Computed values

## Ga2AlPSb2 (P3m1), +1.5% uniaxial strain along [1-100]
r²SCAN+SOC results
electronic density of states near the Fermi level (within about 0.2 eV): 0.026 states/eV per atom

## Pt2MnHf (I4/mmm, tetragonal)
DFT-PBEsol results
softest optical mode frequency at q = 0 (negative if unstable): 110.4 1/cm

## NaBaScWO6 (F-43m)
DFT-PBEsol results
remark: without LO-TO splitting
highest Γ-point phonon frequency: 871 1/cm

## AlB3P2As2 (P3m1, trigonal), +1% equibiaxial strain in (0001)
revTPSS results
electronic density of states near the Fermi level (within about 0.2 eV): 0.117 states/eV per atom

## HfZrGeS6 (P3m1, trigonal), at the lattice parameters of ZrTiGeS6
DFT-HSE06 results
calculated VBM–CBM gap: 1.05 eV

## In2Te5 (I4/m, tetragonal), -4.5% equibiaxial strain in (001)
DFT-PBEsol results
softest optical mode frequency at q = 0 (negative if unstable): 33.77 1/cm

## GaBP2 (P-4m2, tetragonal), uniaxial strain ε = +0.8% along [100]
EV93 results
calculated direct band gap: 0.966 eV

## VTiGe (I4/mmm, tetragonal)
DFT-r2SCAN results
formation enthalpy: -0.64 eV per atom

## NaK3Rb2O2Te (Pmm2, orthorhombic)
SCAN+rVV10 results
remark: doubtful: the cell isn't fully relaxed
orientationally averaged effective hole mass (harmonic average): 2.106 m₀

## SnHfO4 (P-421m, tetragonal)
DFT-HSE06 results
calculated VBM–CBM gap: 4.42 eV

## PtSnTiSe6 (P3m1, trigonal), +3.6% equibiaxial strain in (0001)
rev-vdW-DF2 results
electronic density of states near the Fermi level (within about 0.2 eV): 0.339 states/eV per atom
E_strain: 23.57 meV/atom
average in-plane stress (σ_xx + σ_yy)/2 (tensile > 0): 4.198 GPa

## L12 Ni3Co (Pm-3m)
MEAM (force field) results
volume per atom: 11.0 Å³/atom

## AlBAs2 (P-4m2, tetragonal), -1% equibiaxial strain in (100)
DFT-r2SCAN results
unit cell dimension c: 10.66 angstrom
ρ: 4.383 g/cc
mean nearest-neighbour distance: 2.230 angstrom
shortest As nearest-neighbour distance: 2.141 angstrom
first-shell As bond distance (max.): 2.394 angstrom
strain component in the direction normal to (100): 0.489 %

## BiSrBS4 (C2/m, monoclinic), +2.4% equibiaxial strain in (100)
DFT-r2SCAN results
first-shell B bond distance (max.): 1.813 angstrom
strain component in the direction normal to (100): -1.564 %

## SrPdZn (P-6m2)
AM05 results
volume per atom: 23.4 Å³/atom

## Mg8Cu2AlZn (P422), +1% uniaxial strain along [001]
DFT (LDA) results
volume per atom: 18.6 Å³/atom